Computed values

Crystal, Space group, System, Method, Remark, Result
trigonal ordered MgSe0.5Te0.5, P3m1, "biaxial ε∥ = -1%, (0001) plane", PBEsol on HSE06 bands + SOC, -, "mean mobility of electrons over crystal directions at 300 K 305.0 cm2/V·s; μn (∥ strain plane, avg., 300 K) 301.1 cm2/V·s; μe at 300 K (⊥ strained plane) 312.7 cm2/V·s; directionally averaged hole mobility at 300 K 37.20 cm2/V·s; mean mobility of holes parallel to the strained plane at 300 K 54.46 cm2/V·s; out-of-plane hole mobility at 300 K (normal to the strain plane) 2.691 cm2/V·s"
trigonal ScInPbCl6, P312, -, LDA, doubtful: it relaxed to a cell whose proportions differ from the given one's by over 8%, ΔHf -1.67 eV/atom